First-principles data

## tetragonal Pt2CuAl in P4/mmm, lithium-on-aluminum substitution, x_Li = 12.5%
DFT-PBEsol results
DOS near EF (about ±0.4 eV): 0.268 states/eV per atom

## tetragonal CdSn4Te5(100) surface in I4/m, film thickness 9.8 Å
MS1 results
remark: doubtful: it includes the strain energy of another functional's geometry
surface formation energy: 0.24 J/m^2

## orthorhombic Ca2SnS4 in Pbam, neutral tin vacancy, 28-atom host supercell, chemical potentials taken from the elemental phases
DFT-r2SCAN results
defect formation enthalpy ΔHf: 6.50 eV

## tetragonal YRh3P in I4mm, platinum-on-rhodium substitution (12-fold site), sublattice concentration 1/15
DFT-r2SCAN results
ΔE_sub: -0.35 eV